RPBE predicts that a (110)-oriented surface of ZrTiS2 (space group P4mm) (thickness t = 7.4 Å) has an electron work function of 3.0 eV. PBE+D3(BJ) gives a (001)-oriented surface of BaSi (space group Cmcm) (thickness t = 8.2 Å) (remark: doubtful: it includes the strain energy of another functional's geometry) a surface energy per unit area of 0.7 J m-2. GGA-PBEsol gives the (010) surface of Fe2Ni (space group Immm) (5.1 Å film) an electron work function of 4.6 eV. LDA predicts that the (110) surface of NbRu2Al (space group P4/mmm) (4.3 Å film) has an average nearest-neighbor distance ⟨dNN⟩ of 2.537 angstrom, a vertical distance between the film's topmost and bottommost nuclei of 2.308 angstrom and a separation of the closest pair of atoms of 2.526 angstrom.